Simulation summary

We ran a mean-field microkinetic model on RPBE//rev-vdW-DF2 (worse than guessing on published processes) on thermal atomic layer deposition of Rh on the (111) face of rhodium from (η4-buta-1,3-diene)(η5-cyclopentadienyl)rhodium(I) followed first by HI and then by H2 (doses: 10 Pa for 2 s then 100 Pa for 10 s then 100 Pa for 10 s, with 5 s purges) (remark: this model missed its lab check; the precursor already loosens a ligand as it lands; the model has no sink for the precursor's carbon, so any that stays limits growth; no sign that the precursor is stable; near this end, a gap in growth may be false, as a full layer can jam in the model) and found that its highest temperature of the ALD window (scanned from 50 to 400 °C) is 75 °C.
We ran a mean-field microkinetic model on r²SCAN+rVV10//rev-vdW-DF2 (worse than guessing on published processes) on thermal ALD of Ru on Ru(10-11) using Ru(tmm)(CO)3 and H2O (doses: 10 Pa for 2 s then 100 Pa for 10 s, with 5 s purges, tmm: trimethylenemethane) (remark: this model missed its lab check; the model has no sink for the precursor's carbon, so any that stays limits growth; no sign that the precursor is stable) and found that its highest temperature of the ALD window (scanned from 50 to 400 °C) is 400 °C.
We ran a mean-field microkinetic model on optB88-vdW//rev-vdW-DF2 (worse than guessing on published processes) on thermal atomic layer deposition of Ir on Ir(111) using IrH(PF3)4, O2 and NH3, pulsed in that order (doses: 10 Pa for 2 s then 100 Pa for 10 s then 100 Pa for 10 s, with 5 s purges) (remark: this model missed its lab check; near this end, the outcome rests on a by-product's vapour pressure, which is very unsure) and found that its highest temperature of the ALD window (scanned from 50 to 400 °C) is 325 °C.